First-principles data

At the EAM (force field) level, Ni2Pd2Au in Pmmm (1 + 1 superlattice) shows a shear modulus (Hill average) of 41.06 GPa, a Young's modulus (Hill average) of 113.3 GPa, a Poisson's ratio (Hill average) of 0.380, a longitudinal speed of sound in a polycrystal of 4.105 km/s, a transverse speed of sound in a polycrystal of 1.807 km/s and an elastic Debye temperature of 252.4 K.
At the PET-OMAD-S (machine-learned potential) level, PtAu<sub>3</sub> in R-3m shows an energy of formation of 0.02 eV per atom.